| compound | symmetry | theory | result |
|---|---|---|---|
| (VO)2(SeO3)3 | P2_1/c | r2SCAN | m_h* (∥ b) 4.3 mₑ; effective mass of holes at 2° to the c-axis 10 mₑ; effective hole mass along a direction tilted 2° from the normal to the b–c plane 25 mₑ |
| HfSe2 | R-3m | r2SCAN+rVV10 | m_h* (ab plane) 0.25 mₑ; hole effective mass along the c axis 2.7 mₑ |
| NH4(HCl)4Cl | I4_1/a | r2SCAN+rVV10 | m_h* (ab plane) 4.9 mₑ; hole effective mass along the c axis 31 mₑ |
| SbAsP2 | Cm | r2SCAN+rVV10 | effective mass of holes at 13° to the c-axis 0.11 mₑ; m_h* (∥ b) 0.19 mₑ; effective hole mass along a direction tilted 13° from the normal to the b–c plane 2.1 mₑ |
| TlAg2CaCl8 | P2/m | r2SCAN+rVV10 | m_h* (∥ b) 1.1 mₑ; hole effective mass at 8° from the normal to the ab plane 15 mₑ; effective hole mass along a direction 8° from the a axis 28 mₑ |
| Li4NiGeO6 | C2 | r2SCAN+U | hole effective mass at 9° from [101] 1.4 mₑ; m_h* (∥ b) 2.3 mₑ; hole effective mass at 10° from [10−1] 16 mₑ |
| CeThTiN4 | Cmcm | r2SCAN | a-axis hole mass m_h,a 0.22 mₑ; hole effective mass along the c axis 0.36 mₑ; m_h* (∥ b) 2.1 mₑ |
| RbAs2Se4 | P-1 | r2SCAN+rVV10 | m_h* (7° from b) 0.63 mₑ; hole effective mass at 22° from [101] 1.4 mₑ; hole effective mass at 13° from [10−1] 2.6 mₑ |
| sodium hexafluorostannate | P4_2/mnm | r2SCAN | m_h* (ab plane) 7.4 mₑ; hole effective mass along the c axis 11 mₑ |
| C8H9N3O | P-1 | r2SCAN+rVV10 | hole effective mass at 5° from [10−1] 5.7 mₑ; hole effective mass at 19° from [111] 38 mₑ |
| CeS3 | P2_1/m | r2SCAN+rVV10 | effective hole mass along a direction 2° from the a axis 1.2 mₑ; m_h* (∥ b) 2.6 mₑ; hole effective mass at 2° from the normal to the ab plane 25 mₑ |
| K2Ni3Se4 | Fmmm | r2SCAN | m_h* (∥ b) 0.98 mₑ; a-axis hole mass m_h,a 1.0 mₑ; hole effective mass along the c axis 26 mₑ |
| Tl2HfBr2Cl4 | C2/m | r2SCAN+rVV10 | m_h* (∥ b) 1.2 mₑ; effective hole mass along a direction tilted 11° from the normal to the b–c plane 1.7 mₑ; effective mass of holes at 11° to the c-axis 2.2 mₑ |
| ordered MgSiAs0.5P1.5 | C2 | r2SCAN | effective hole mass along a direction tilted 16° from the normal to the b–c plane 0.35 mₑ; m_h* (∥ b) 0.63 mₑ; effective mass of holes at 16° to the c-axis 0.68 mₑ |
| N2H3I3 | P2_1/m | r2SCAN+rVV10 | m_h* (∥ b) 0.42 mₑ; hole effective mass at 10° from [10−1] 0.85 mₑ; hole effective mass at 17° from [101] 1.1 mₑ |
| M-yttrium tantalate | - | r2SCAN | hole effective mass at 13° from the normal to the ab plane 1.2 mₑ; effective hole mass along a direction 13° from the a axis 3.2 mₑ; m_h* (∥ b) 6.4 mₑ |
| In2USnO8 | Cmmm | r2SCAN | a-axis hole mass m_h,a 1.8 mₑ; hole effective mass along the c axis 2.0 mₑ; m_h* (∥ b) 9.1 mₑ |
| C4H4CuIN2S | P-1 | r2SCAN+rVV10 | effective hole mass along a direction 7° from the a axis 5.9 mₑ; hole effective mass at 16° from [01−1] 10 mₑ; hole effective mass at 21° from [1−1−1] 28 mₑ |
| K4AuICl2 | P2/m | r2SCAN+rVV10 | m_h* (∥ b) 0.84 mₑ; a-axis hole mass m_h,a 3.0 mₑ |
| PdAuF5 | C2/c | r2SCAN | hole effective mass at 5° from the normal to the ab plane 1.8 mₑ; effective hole mass along a direction 5° from the a axis 6.7 mₑ; m_h* (∥ b) 15 mₑ |
| Li2Ca2Si2O7 | P6122 | r2SCAN | m_h* (ab plane) 7.0 mₑ |
| K2IrCl4F2 | C2/m | r2SCAN | effective hole mass along a direction tilted 11° from the normal to the b–c plane 3.1 mₑ; m_h* (∥ b) 3.5 mₑ; effective mass of holes at 11° to the c-axis 6.1 mₑ |
| NaLiZn2Cl6 | C2/c | r2SCAN+rVV10 | hole effective mass at 4° from [10−1] 0.87 mₑ; hole effective mass at 21° from the normal to the ab plane 4.3 mₑ |
| C4H4Mo2N2O6 | Pbca | r2SCAN+rVV10 | hole effective mass along the c axis 0.78 mₑ; a-axis hole mass m_h,a 1.3 mₑ |
| NaCeO(AsO4) | C2/c | r2SCAN | hole effective mass along the c axis 0.70 mₑ; m_h* (∥ b) 46 mₑ |
| Y2CF2 | P-3m1 | r2SCAN | m_h* (ab plane) 1.8 mₑ; hole effective mass along the c axis 20 mₑ |
| C8H12BrNO3 | P1 | r2SCAN+rVV10 | effective hole mass along a direction 2° from the a axis 20 mₑ |
| ZnPt(NH3)4(C2O4)2·4H2O | Immm | r2SCAN+rVV10 | m_h* (∥ b) 3.0 mₑ |
| YCrTeO6 | P-31c | r2SCAN+U | m_h* (ab plane) 4.1 mₑ; hole effective mass along the c axis 5.9 mₑ |
| LaAuOSe | Cmme | r2SCAN | a-axis hole mass m_h,a 0.22 mₑ; m_h* (∥ b) 0.37 mₑ; hole effective mass along the c axis 1.7 mₑ |
| K4Mg3H10 | I4/mmm | r2SCAN | m_h* (ab plane) 0.75 mₑ; hole effective mass along the c axis 39 mₑ |
| Tl4SiS4 | Cc | r2SCAN+rVV10 | hole effective mass at 6° from the normal to the ab plane 0.74 mₑ; m_h* (∥ b) 2.8 mₑ; effective hole mass along a direction 6° from the a axis 3.9 mₑ |